First-principles data

DFT (PBE) run on ordered Cd0.5Zn0.5Se (space group R3m), (11-20) surface plane, slab thickness = 4.1 Å finished: ionization potential = 5.74 eV
DFT (LDA) run on MoSSe (space group P63mc), atomically thin sheet, number of layers: 2 (remark: doubtful) finished: ionization potential = 4.50 eV